Computed values

* H2O adsorbed on Ru(10-15) precovered with 1.2 dmbd per nm², 1.69 nm² cell, dmbd: 2,3-dimethylbutadiene: RPBE//rev-vdW-DF2 (remark: the same calculation in rev-vdW-DF2 missed its lab check on clean surfaces) ΔE_ads (negative for stable adsorption) -0.34 eV
* Pt2Si (platinum silicide) (space group I4/mmm), freestanding 0.2-nm-thick (112)-oriented thin film, number of atomic layers N = 1: PBEsol on rescaled r2SCAN geometries (remark: not checked against measurements) energy ΔE above the bulk crystalline phase (T = 0 K) 1.716 eV per atom, (E − E_bulk)/A at 0 K (A the nominal surface area) 1.82 J/m²
* loss of one H atom from adsorbed CH2CNH to the Al/Ru-terminated RuAl(110) surface, leaving CH2CN* and H*: optB88-vdW//rev-vdW-DF2 (remark: the same calculation in rev-vdW-DF2 missed its lab check) forward activation barrier from the adsorbed reactant 1.34 eV, ETS relative to the gas-phase reactant -1.15 eV
* amorphous mixed oxide of indium, gallium and zinc in the atomic proportions 4:1:1, H atom (neighbours In at 1.92 Å (which has 4 O), In at 2.03 Å (5 O); nearest O at 2.73 and 2.90 Å) at an O vacancy holding one H (charge +1; as H on metal; the missing O was bonded to 3 In and 1 Zn; nearest metals In at 2.2 Å, In at 2.3 Å, Zn at 2.5 Å, In at 2.6 Å and Ga at 3.3 Å): LAK on r2SCAN geometries (remark: such values missed their lab check, which had only other elements; a learned potential made the glass) ²H quadrupolar coupling constant (C_Q) 0.030 MHz, asymmetry parameter of the nuclear quadrupole interaction 0.83